rev-vdW-DF2 gives Cl transfer to the surface (Al(CH3)3Cl* → Al(CH3)3* + Cl*) on the Al-terminated Al3Ta(110) slab with a preadsorbed C layer of 8.6 atoms nm⁻² (slab area 1.4 × 10⁻¹⁴ cm² per cell) (remark: the layer has a lower arrangement that the search missed; the surface itself rearranges; counts from the reactant's rearranged layer; may include a further rebuilding of the surface) a r(Al···Cl) of the scissile bond in the transition structure of 3.51 Å, a modulus of the imaginary harmonic frequency of the transition structure on a rigid slab of 42 cm⁻¹ and a zero-point energy correction to the forward activation energy of -0.05 eV.